Computed values

HSE gives Fe on the Nb site in MoNbSe4 (Pmma) (25% Fe doping) a total spin moment per cell of 2.746 Bohr magnetons and a largest atomic spin magnetic moment of 3.280 Bohr magnetons.
TPSS predicts that a neutral N monovacancy (site 5 of 8) in GeSi5N8 (Pm) (28 atoms per supercell) (remark: doubtful) has a total spin moment per cell of 0.500 Bohr magnetons and a largest atomic spin magnetic moment of 0.077 Bohr magnetons.
PBE0 predicts that a neutral Zr-on-Pb antisite defect in Pb2ZrTiO6 (lead zirconate titanate 50/50) (Pmm2) (30 atoms per supercell) (remark: doubtful) has a total spin moment per cell of 2 Bohr magnetons.
DFT-LDA gives Cl on the S site (site 4 of 8) in Zn5Cd3S8 (P3m1) (4.17% Cl doping) (remark: doubtful) a total spin moment per cell of 0.454 Bohr magnetons and a largest atomic spin magnetic moment of 0.095 Bohr magnetons.
GGA-PBEsol gives Ti on the Sb site (site 2 of 3) in a sheet of BiSb3Se2Te4 (1 in every 6 substituted) (remark: doubtful: the moment doesn't fit the electron count, so bands are partly filled on this k-mesh) a total spin moment per cell of 0.778 Bohr magnetons and a largest atomic spin magnetic moment of 0.590 Bohr magnetons.
mBJ gives a neutral interstitial H atom in MgCdSSe (R3m) (28 atoms per supercell) (remark: doubtful) a total spin moment per cell of 0.000 Bohr magnetons and a largest atomic spin magnetic moment of 0.000 Bohr magnetons.
PBE+D3 gives a neutral Sb vacancy (site 5 of 6) in Sb2STe2 (P3m1) (45-atom cell) (remark: doubtful) a total spin moment per cell of 0.002 Bohr magnetons and a largest atomic spin magnetic moment of 0.000 Bohr magnetons.
DFT-LDA predicts that a neutral Co self-interstitial in Ga5CoY (P4/mmm) (28 atoms per supercell) (remark: doubtful) has a total spin moment per cell of 0.002 Bohr magnetons and a largest atomic spin magnetic moment of 0.002 Bohr magnetons.
r²SCAN predicts that P on the O site in BiNbLi2O6 (R-3) (16.7% P doping) has a total spin moment per cell of 1 Bohr magnetons and a largest atomic spin magnetic moment of 0.346 Bohr magnetons.
GGA-PBE gives Pb on the Li site in ilmenite-type LN (R-3) (1 in every 8 substituted) a total spin moment per cell of 1 Bohr magnetons and a largest atomic spin magnetic moment of 0.340 Bohr magnetons.
GGA-PBEsol gives Ta on the Hf site in HfO2 (hafnium dioxide) (P42/nmc) (1 in every 8 substituted) a total spin moment per cell of 1 Bohr magnetons.
GGA-PBE gives a neutral Sn monovacancy in Heusler SnFe2Ti (Fm-3m) (32 atoms per supercell) (remark: doubtful: the moment doesn't fit the electron count, so bands are partly filled on this k-mesh) a total spin moment per cell of 3.778 Bohr magnetons and a largest atomic spin magnetic moment of 0.698 Bohr magnetons.
DFT-LDA predicts that Al on the Sn site in a sheet of SnGeS2 (25% Al doping) has a total spin moment per cell of 1 Bohr magnetons and a largest atomic spin magnetic moment of 0.531 Bohr magnetons.
GGA-PBE gives N on the O site (site 3 of 6) in Zn2MgO3 (Cm) (1 in every 18 substituted) a total spin moment per cell of 0.999 Bohr magnetons and a largest atomic spin magnetic moment of 0.413 Bohr magnetons.
DFT-LDA predicts that a neutral Y monovacancy in Al2YN3 (P-3m1) (24 atoms per supercell) (remark: doubtful: the moment doesn't fit the electron count, so bands are partly filled on this k-mesh) has a total spin moment per cell of 2 Bohr magnetons and a largest atomic spin magnetic moment of 0.169 Bohr magnetons.
r2SCAN+D3(BJ) predicts that a neutral Mg monovacancy in chalcopyrite magnesium germanium diphosphide (32 atoms per supercell) has a total spin moment per cell of 1.926 Bohr magnetons and a largest atomic spin magnetic moment of 0.198 Bohr magnetons.